Task: estimate the B1WC result for a Ta-on-Se substitution (Ta_{Se}) in β-InSe (1 out of 16).
Answer: M_tot per cell 0.999 Bohr magnetons and largest atomic spin magnetic moment 0.371 Bohr magnetons

Task: estimate the PBEsol result for a Zn-on-Li substitution (Zn_{Li}) in LuLiC2O6 [R-3, No. 148] (1 out of 4) (remark: doubtful).
Answer: M_tot per cell 0.334 Bohr magnetons and largest atomic spin magnetic moment 0.012 Bohr magnetons

Q: What does r2SCAN+rVV10 give for Bi substituting for Sn in TiCoCuSn [F-43m] (1 in 8) (remark: doubtful: the moment doesn't fit the electron count, so bands are partly filled on this k-mesh)?
A: The M_tot per cell is 1.214 Bohr magnetons and the largest atomic spin magnetic moment is 0.781 Bohr magnetons.

Task: estimate the LMBJ result for a Be-on-Ni substitution (Be_{Ni}) in gamma-Ni2SiO4 (doped with 12.5% beryllium).
Answer: M_tot per cell 14 Bohr magnetons and largest atomic spin magnetic moment 1.799 Bohr magnetons

Task: estimate the vdW-DF-C09 result for a neutral Sb vacancy (V_{Sb}) (site 3 of 3) in ordered In0.2Al0.8Sb [I-4m2, No. 119] (periodic cell with 30 atoms) (remark: doubtful).
Answer: M_tot per cell 0.498 Bohr magnetons and largest atomic spin magnetic moment 0.099 Bohr magnetons

Q: What does r²SCAN give for a neutral Ca interstitial (Ca_{i}) in Ba2Ca2PBiO [I4mm, No. 107] (periodic cell with 35 atoms) (remark: doubtful: the moment doesn't fit the electron count, so bands are partly filled on this k-mesh)?
A: The M_tot per cell is 1.5 Bohr magnetons and the largest atomic spin magnetic moment is 0.113 Bohr magnetons.

Task: estimate the HISS result for a neutral P vacancy (site 3 of 3) in In4P3Sb [R3m] (32-atom cell) (remark: doubtful).
Answer: M_tot per cell 0.250 Bohr magnetons and largest atomic spin magnetic moment 0.037 Bohr magnetons

Q: What does r2SCAN+rVV10 give for an In-on-vanadium substitution (In_{V}) in VNbO5 [Pnma, No. 62] (1 out of 4) (remark: doubtful: the moment doesn't fit the electron count, so bands are partly filled on this k-mesh)?
A: The M_tot per cell is 1.5 Bohr magnetons and the largest atomic spin magnetic moment is 0.551 Bohr magnetons.